Simulation summary

formula  symmetry  system  method  remark  substitution energy [eV]
δ-Al<sub>3</sub>Ni<sub>2</sub>  -  Al-site Pb (PbAl) (11-fold site), site fraction 1/18  PBEsol  -  1.67
Tl<sub>2</sub>PbZrSe<sub>4</sub>  C2/c  Zr-site Sc (ScZr), site fraction 1/4  vdW-DF3-opt2  doubtful: it includes the strain energy of another functional's geometry  -0.07
Zr<sub>6</sub>C<sub>2</sub>NSe<sub>3</sub>  C2/m  Se-site P (PSe) (site 1 of 2), site fraction 1/9  PBEsol  -  0.22
BaSr2Ag6  P6/mmm  Zn substituting for Ag, 1 in 18  optPBE-vdW  doubtful: it includes the strain energy of another functional's geometry  0.02
ordered BeSiP<sub>1.5</sub>As<sub>0.5</sub>  C2  Si-site Ge (GeSi), site fraction 1/16  r2SCAN  doubtful: the cell isn't fully relaxed  0.41
WAl<sub>5</sub>  P6<sub>3</sub>22  Al-site Pd (PdAl) (site 3 of 3), site fraction 1/30  PET-OMat-S (machine-learned potential)  -  -0.77
BiRuF<sub>6</sub>  R-3  Ru-site Ti (TiRu), site fraction 1/4  SevenNet-l3i5+D3(BJ) (machine-learned potential)  -  -7.63
CaMg4Pd2  P42/mnm  Sn substituting for Mg, 1 in 16  PET-OMAD-S (machine-learned potential)  -  -0.65
ilmenite-type CdSnO<sub>3</sub>  -  O-site Si (SiO), site fraction 1/24  r2SCAN+D3(BJ)  -  6.15
Nb4MoCN4  P3m1  Hf substituting for Nb (site 2 of 4), 1 in 16  r2SCAN  doubtful  -0.21
tetradymite-type Bi<sub>2</sub>Se<sub>2</sub>Te  -  Te-site Si (SiTe), site fraction 1/7  HSE06+D3(BJ)  doubtful: it includes the strain energy of another functional's geometry  3.22
ScAgCuAl  F-43m  Al-site Cd (CdAl), site fraction 1/8  PET-MAD-S 1.6 (machine-learned potential)  -  0.49
Cs<sub>2</sub>CaCd<sub>2</sub>Te<sub>4</sub>  P-1  Cs-site Sr (SrCs), site fraction 1/8  r2SCAN+rVV10+SOC  doubtful: it includes the strain energy of another functional's geometry  0.72
MoRu4Ni3  Pmm2  Fe substituting for Ru (next to 4 Mo, 4 Ni and 4 Ru), 1 in 16  r2SCAN  -  0.24
Ca<sub>3</sub>BSbO<sub>3</sub>  P6<sub>3</sub>/mmc  B-site Ge (GeB), site fraction 1/6  PBEsol  -  3.85
Ba2AuSb  P4/mmm  La substituting for Ba, 1 in 16  r2SCAN  -  -0.11